First-principles data

[transition-state theory on r²SCAN+rVV10] a-InGaZnO4, one H2O molecule (remark: not checked against measurements; a learned potential made the glass; for the intact gas, which may also react with the glass; may be too low, as a cell with no path isn't counted; uncertain by an order of magnitude or more; a real film may be far more permeable; in some cells the gas reacts beyond the saddle): log10 of the permeability in mol/(m s Pa) (dilute gas, 25 °C, median from one cell) = -59.5, log10 of the permeability in mol/(m s Pa) (dilute gas, 200 °C, median from one cell) = -43.5, log10 of the permeability in mol/(m s Pa) (dilute gas, 400 °C, median from one cell) = -35.4
[transition-state theory on r²SCAN+rVV10] amorphous Si4O5N2, one HF molecule, at one cell's bottleneck, centred 1.86 Å from the nearest atom of the undisturbed glass, closest contact H to O 1.43 Å (remark: not checked against measurements; a learned potential made the glass; for the intact gas, which may also react with the glass; the gas reacts beyond the saddle; uncertain by an order of magnitude or more; a real film may be far more permeable): log₁₀ gas permeability in mol·m/(m²·s·Pa), that cell, dilute limit, 200 °C = -17.9, log₁₀ gas permeability in mol·m/(m²·s·Pa), that cell, dilute limit, 400 °C = -17.1, log₁₀ gas permeability in mol·m/(m²·s·Pa), that cell, dilute limit, 900 °C = -16.1
[transition-state theory on PBE0-D3(BJ) on r²SCAN+rVV10 geometries] low-k organosilicate glass (SiCOH) with a 2:3 CH3:Si ratio (Si27C18O45H54 supercell), one CH4 molecule (remark: not checked against measurements; the glass is a bond-switching model; uncertain by an order of magnitude or more; a real film may be far more permeable; in some cells the gas only turns or shifts at the saddle, or one of the path's saddles is unconfirmed, so the barrier may be too low, or a lower path may be missing, or the top is approximate, as no saddle converged, or what the saddle joins is unconfirmed, or the barrier is only a lower bound for its path): log10 P (P in mol m⁻¹ s⁻¹ Pa⁻¹, dilute gas, 25 °C, median of 5 cells) = -17.9, log10 P (P in mol m⁻¹ s⁻¹ Pa⁻¹, dilute gas, 200 °C, median of 5 cells) = -16.5, log10 P (P in mol m⁻¹ s⁻¹ Pa⁻¹, dilute gas, 400 °C, median of 5 cells) = -15.8
[transition-state theory on r²SCAN+rVV10] amorphous Si3N4, one He atom, at one cell's bottleneck, in a ring of 4 Si and 4 N atoms, centred 1.85 Å from the nearest atom of the undisturbed glass, closest contact He to N 2.02 Å (remark: not checked against measurements; a learned potential made the glass; uncertain by an order of magnitude or more; a real film may be far more permeable): log₁₀ gas permeability in mol·m/(m²·s·Pa), that cell, dilute limit, 25 °C = -57.0, log₁₀ gas permeability in mol·m/(m²·s·Pa), that cell, dilute limit, 200 °C = -41.0, log₁₀ gas permeability in mol·m/(m²·s·Pa), that cell, dilute limit, 400 °C = -32.9, log₁₀ gas permeability in mol·m/(m²·s·Pa), that cell, dilute limit, 900 °C = -24.7
[transition-state theory on r²SCAN+rVV10] SiOₓ (amorphous, x = 1.75, cell formula Si40O70), one H2 molecule, at one cell's bottleneck, in a ring of 7 Si and 6 O atoms, centred 2.45 Å from the nearest atom of the undisturbed glass, closest contact H to O 2.58 Å (remark: not checked against measurements; the glass is a bond-switching model; uncertain by an order of magnitude or more; a real film may be far more permeable): log₁₀ gas permeability in mol·m/(m²·s·Pa), that cell, dilute limit, 25 °C = -15.4, log₁₀ gas permeability in mol·m/(m²·s·Pa), that cell, dilute limit, 200 °C = -14.3, log₁₀ gas permeability in mol·m/(m²·s·Pa), that cell, dilute limit, 400 °C = -13.7, log₁₀ gas permeability in mol·m/(m²·s·Pa), that cell, dilute limit, 900 °C = -13.0
[transition-state theory on r²SCAN+rVV10] densified non-crystalline SiO2, one Cl2 molecule, at one cell's bottleneck, in a ring of 9 Si and 9 O atoms, centred 1.81 Å from the nearest atom of the undisturbed glass, closest contact Cl to O 2.54 Å (remark: not checked against measurements; the glass is a bond-switching model; for the intact gas, which may also react with the glass; uncertain by an order of magnitude or more; a real film may be far more permeable): log₁₀ gas permeability in mol·m/(m²·s·Pa), that cell, dilute limit, 25 °C = -72.5, log₁₀ gas permeability in mol·m/(m²·s·Pa), that cell, dilute limit, 200 °C = -51.8, log₁₀ gas permeability in mol·m/(m²·s·Pa), that cell, dilute limit, 400 °C = -41.3, log₁₀ gas permeability in mol·m/(m²·s·Pa), that cell, dilute limit, 900 °C = -30.6
[transition-state theory on r²SCAN+rVV10] amorphous Si-O-C network in which 9% of the atoms are C and none are H (model stoichiometry Si42C10O64), one Cl2 molecule, at one cell's bottleneck, in a ring of 12 Si, 2 C and 10 O atoms, centred 2.88 Å from the nearest atom of the undisturbed glass, closest contact Cl to O 2.93 Å (remark: not checked against measurements; the glass is a bond-switching model; may hold only below about 10^2 Pa; for the intact gas, which may also react with the glass; the top is approximate, as no saddle converged; uncertain by an order of magnitude or more; a real film may be far more permeable): log₁₀ gas permeability in mol·m/(m²·s·Pa), that cell, dilute limit, 25 °C = -13.1
[transition-state theory on PBE0-D3(BJ) on r²SCAN+rVV10 geometries] phosphosilicate glass with one P to eight Si (modelled as Si32P4O74), one He atom (remark: not checked against measurements; the glass is a bond-switching model; uncertain by an order of magnitude or more; a real film may be far more permeable): log10 P (P in mol m⁻¹ s⁻¹ Pa⁻¹, dilute gas, 25 °C, median of 5 cells) = -16.6, log10 P (P in mol m⁻¹ s⁻¹ Pa⁻¹, dilute gas, 200 °C, median of 5 cells) = -15.3, log10 P (P in mol m⁻¹ s⁻¹ Pa⁻¹, dilute gas, 400 °C, median of 5 cells) = -14.7, log10 P (P in mol m⁻¹ s⁻¹ Pa⁻¹, dilute gas, 900 °C, median of 5 cells) = -14.0
[transition-state theory on rev-vdW-DF2 on r²SCAN+rVV10 geometries] hydrogenated amorphous silicon carbide (SiC:H) with 42% H (modelled as Si40C44H60), one HF molecule (remark: not checked against measurements; the glass is a bond-switching model; may hold only below about 10^4 Pa; uncertain by an order of magnitude or more; a real film may be far more permeable): log10 P (P in mol m⁻¹ s⁻¹ Pa⁻¹, dilute gas, 25 °C, median of 5 cells) = -29.3
[transition-state theory on r²SCAN on r²SCAN+rVV10 geometries] borophosphosilicate glass with three B and two P to 14 Si (modelled as Si28B6P4O75), one HF molecule (remark: not checked against measurements; the glass is a bond-switching model; for the intact gas, which may also react with the glass; uncertain by an order of magnitude or more; a real film may be far more permeable): log10 P (P in mol m⁻¹ s⁻¹ Pa⁻¹, dilute gas, 200 °C, median of 5 cells) = -15.7, log10 P (P in mol m⁻¹ s⁻¹ Pa⁻¹, dilute gas, 400 °C, median of 5 cells) = -15.5, log10 P (P in mol m⁻¹ s⁻¹ Pa⁻¹, dilute gas, 900 °C, median of 5 cells) = -15.2
[transition-state theory on r²SCAN+rVV10] a-TiO2, one He atom (remark: not checked against measurements; a learned potential made the glass; uncertain by an order of magnitude or more; a real film may be far more permeable; in some cells what the saddle joins is unconfirmed, or the barrier is only a lower bound for its path): log10 P (P in mol m⁻¹ s⁻¹ Pa⁻¹, dilute gas, 25 °C, median of 5 cells) = -35.6, log10 P (P in mol m⁻¹ s⁻¹ Pa⁻¹, dilute gas, 200 °C, median of 5 cells) = -27.3, log10 P (P in mol m⁻¹ s⁻¹ Pa⁻¹, dilute gas, 400 °C, median of 5 cells) = -23.1
[transition-state theory on r²SCAN+rVV10] Si44N62H26 model of a-SiN:H with 20% hydrogen content, one NO molecule, at one cell's bottleneck, centred 0.99 Å from the nearest atom of the undisturbed glass, closest contact N to Si 1.99 Å (remark: not checked against measurements; the glass is a bond-switching model; the search can miss sites where the gas takes an electron or reacts; for the intact gas, which may also react with the glass; the gas reacts beyond the saddle; the gas is partly an ion, which semilocal DFT favours; some of the gas's spin passes to the glass; uncertain by an order of magnitude or more; a real film may be far more permeable): log₁₀ gas permeability in mol·m/(m²·s·Pa), that cell, dilute limit, 25 °C = -82.2, log₁₀ gas permeability in mol·m/(m²·s·Pa), that cell, dilute limit, 200 °C = -57.9, log₁₀ gas permeability in mol·m/(m²·s·Pa), that cell, dilute limit, 400 °C = -45.5
[transition-state theory on r²SCAN on r²SCAN+rVV10 geometries] amorphous SiOₓ with x = 1.5 (modelled as Si44O66), one H2O molecule (remark: not checked against measurements; the glass is a bond-switching model; may hold only below about 10^2 Pa; uncertain by an order of magnitude or more; a real film may be far more permeable): log10 P (P in mol m⁻¹ s⁻¹ Pa⁻¹, dilute gas, 25 °C, median of 5 cells) = -24.5
[transition-state theory on r²SCAN on r²SCAN+rVV10 geometries] carbon-doped oxide (SiCOH) with one CH3 for every three Si (amorphous Si30C10O55H30 model), one HCl molecule (remark: not checked against measurements; the glass is a bond-switching model; may hold only below about 10^5 Pa; uncertain by an order of magnitude or more; a real film may be far more permeable; in some cells one of the path's saddles is unconfirmed, so the barrier may be too low, or the top is approximate, as no saddle converged, or what the saddle joins is unconfirmed, or a lower path may be missing): log10 P (P in mol m⁻¹ s⁻¹ Pa⁻¹, dilute gas, 25 °C, median of 5 cells) = -26.9
[transition-state theory on r²SCAN+rVV10] amorphous SiBCN with 8% H (modelled as Si28B24N54C8H10), one CO molecule, at one cell's bottleneck, in a ring of 4 Si, 4 B, 2 C and 6 N atoms, centred 1.84 Å from the nearest atom of the undisturbed glass, closest contact O to H 1.88 Å (remark: not checked against measurements; the glass is a bond-switching model; may hold only below about 10^4 Pa; for the intact gas, which may also react with the glass; uncertain by an order of magnitude or more; a real film may be far more permeable): log₁₀ gas permeability in mol·m/(m²·s·Pa), that cell, dilute limit, 25 °C = -31.6
[transition-state theory on r²SCAN+rVV10] amorphous Al2SiO5, one H2O molecule, at one cell's bottleneck, centred 1.8 Å from the nearest atom of the undisturbed glass, closest contact H to O 1.56 Å (remark: not checked against measurements; a learned potential made the glass; bonds of the glass change; may hold only below about 10^-7 Pa; for the intact gas, which may also react with the glass; uncertain by an order of magnitude or more; a real film may be far more permeable): log₁₀ gas permeability in mol·m/(m²·s·Pa), that cell, dilute limit, 25 °C = -29.5